Calculated properties

At the HSE06 level, polar orthorhombic (Pca21) HfO2 with Ba on 9.38% of the cation sites and compensating vacancies on 4.69% of the O sites (stress-free, one quasi-random Hf29Ba3O61 cell) (remark: a more distorted form of the stress-free polar phase is lower) shows a mean static permittivity (at fixed strain) of 23.1, a static permittivity along the long axis a (at fixed strain) of 20.7, a static permittivity along b (at fixed strain) of 23.8 and a static permittivity along the polar axis c (at fixed strain) of 24.8.

At the r2SCAN+rVV10 with PBEsol's Born charges and ε∞ level, a rutile cell of 8 TiO2 formula units with substitution of 1 Y for Ti and 1 F for O (lowest-energy configuration found, relaxed at zero stress, space group Cm, ideal rutile axes a ≤ b, single domain, clamped, 0 K) (remark: this method missed its lab check; undoped rutile TiO2 comes out much too soft) shows a mean static permittivity of 65.1, a static permittivity along a of 66.3, a static permittivity along b of 66.3 and a static permittivity along c of 62.6.

According to PBEsol, the layered Ruddlesden-Popper perovskite Ca2HfO4 ((001) film at +2% biaxial strain, space group Pbca, the ideal Ruddlesden-Popper cell's axes a ≤ b, single domain at 0 K and fixed strain) (remark: not checked against measurements) has a mean static permittivity of 21.6, a static permittivity normal to the film of 13.6, a static permittivity along a of 25.6, a static permittivity along b of 25.6 and a static permittivity along c of 13.6.

At the r²SCAN level, Sc-doped, O-deficient tetragonal ZrO2 (P42/nmc) with Sc on 6.25% of cation sites and compensating vacancies on 1.56% of O sites (on a (111) polar-phase template at -1% epitaxial strain, in its own energetically favored orientation, one Zr30Sc2O63 quasirandom configuration) (remark: the same calculation in r2SCAN+rVV10 missed its lab check) shows a mean static permittivity (at fixed strain) of 56.1, a static permittivity normal to the film (at fixed strain, with its fourfold axis at about 55° to the film's normal) of 74.3, a lowest principal static permittivity (at fixed strain) of 19.3, a middle principal static permittivity (at fixed strain) of 49.1 and a highest principal static permittivity (at fixed strain) of 99.9.

According to PBEsol, Zn-doped, O-deficient tetragonal Hf0.5Zr0.5O2 (P42/nmc) with Zn on 3.12% of cation sites and compensating vacancies on 1.56% of O sites (on a (111) polar-phase template at 0% epitaxial strain, in its own energetically favored orientation, one Zr16Hf15ZnO63 quasirandom configuration) (remark: the same calculation in r2SCAN+rVV10 missed its lab check) has a mean static permittivity (at fixed strain) of 59.2, a static permittivity normal to the film (at fixed strain, with its fourfold axis at about 55° to the film's normal) of 70.3, a lowest principal static permittivity (at fixed strain) of 20.5, a middle principal static permittivity (at fixed strain) of 65.5 and a highest principal static permittivity (at fixed strain) of 91.5.

According to r2SCAN+rVV10 with PBEsol's Born charges and ε∞, perovskite SrTiO3 with 1 Ga for Ti and 1 interstitial H in 4 formula units (lowest arrangement found, stress-free, space group Pm, pseudocubic axes a ≤ b ≤ c, single domain at 0 K and fixed strain) (remark: this method missed its lab check; functionals disagree over twofold along one direction; the cell is polar, so this may be a frozen ferroelectric's response; omits the quantum motion that keeps real SrTiO3 non-polar) has a mean static permittivity of 116, a static permittivity along a of 61.0, a static permittivity along b of 208 and a static permittivity along c of 77.8.

At the r²SCAN level, germanium-doped tetragonal-phase ZrO2 (P42/nmc), doping level 6.25% of cation sites (on a (001) polar-phase template at -1% epitaxial strain, in its own energetically favored orientation, one Zr30Ge2O64 quasirandom configuration) (remark: the same calculation in r2SCAN+rVV10 missed its lab check) shows a mean static permittivity (at fixed strain) of 40.8, a static permittivity normal to the film (at fixed strain, with its fourfold axis in the film's plane) of 53.1, a lowest principal static permittivity (at fixed strain) of 18.4, a middle principal static permittivity (at fixed strain) of 50.5 and a highest principal static permittivity (at fixed strain) of 53.6.

According to r2SCAN+rVV10 with PBEsol's Born charges and ε∞, a SrTiO3-based perovskite alloy with 1 Mg on the Ti sublattice and 2 La on the Sr sublattice per 8 formula units (most stable configuration found, fully relaxed, P1 symmetry, pseudocubic a ≤ b ≤ c, clamped single-domain values at 0 K) (remark: this method missed its lab check; functionals disagree on how polar it is; the cell is polar, so this may be a frozen ferroelectric's response; omits the quantum motion that keeps real SrTiO3 non-polar) has a mean static permittivity of 186, a static permittivity along a of 255, a static permittivity along b of 156 and a static permittivity along c of 147.

At the PBEsol level, BaSnO3 (perovskite) ((001) film at +1% biaxial strain, space group Fmmm, pseudocubic axes a ≤ b, single domain at 0 K and fixed strain) (remark: not checked against measurements; its symmetry isn't settled; the gap is narrow, which makes responses unsure) shows a mean static permittivity of 22.2, a static permittivity normal to the film of 20.4, a static permittivity along a of 22.6, a static permittivity along b of 23.6 and a static permittivity along c of 20.4.

At the r²SCAN level, ZrO2 in the polar orthorhombic Pca2_1 phase ((101) film, ε_xx = ε_yy = +1%) (remark: not checked against measurements) shows a mean static permittivity (at fixed strain) of 27.1, a static permittivity normal to the film (at fixed strain) of 25.2, a mean optical permittivity of 5.04, a static permittivity along the long axis a (at fixed strain) of 22.2, a static permittivity along b (at fixed strain) of 30.2 and a static permittivity along the polar axis c (at fixed strain) of 28.7.

At the LDA level, polar orthorhombic (Pca21) HfO2 with La on 3.12% of the cation sites and F on 1.56% of the anion sites (stress-free, one quasi-random Hf31LaO63F cell) shows a mean static permittivity (at fixed strain) of 21.4, a static permittivity along the long axis a (at fixed strain) of 19.4, a static permittivity along b (at fixed strain) of 23.6 and a static permittivity along the polar axis c (at fixed strain) of 21.3.

According to r2SCAN+rVV10, Pca21-phase ZrO2 with tin on 3.12% of its cation sites and charge-uncompensated vacancies on 1.56% of its O sites (unstressed, disorder represented by a single Zr31SnO63 quasirandom cell) (remark: not checked against measurements) has a mean static permittivity (at fixed strain) of 25.6, a mean optical permittivity of 5.15, a static permittivity along the long axis a (at fixed strain) of 21.8, a static permittivity along b (at fixed strain) of 26.9 and a static permittivity along the polar axis c (at fixed strain) of 28.0.